DFT results

an O vacancy near the interface of SiO₂ on 4H-SiC, polar (0001)/(000-1) faces (2.5 Å from the C-face 4H-SiC (0001̄) interface (interface 2) into the amorphous SiO₂, bonded to 2 Si) was studied in hybrid DFT (HSE06) (remark: one site in one model; one charge is only metastable; this method missed its lab check), where its (+1/0) charge transition level above the VBM of 4H-SiC equals -0.07 eV, its energy of the 4H-SiC CBM above the +1/0 transition level equals 3.21 eV, its E(+1/0) − E_V, with E_V of amorphous SiO₂ equals 2.18 eV, its thermodynamic transition level (+1/0), energy below the conduction band minimum of amorphous SiO₂ equals 5.29 eV, its (0/-1) charge transition level above the VBM of 4H-SiC equals 3.68 eV and its energy of the 4H-SiC CBM above the 0/-1 transition level equals -0.55 eV.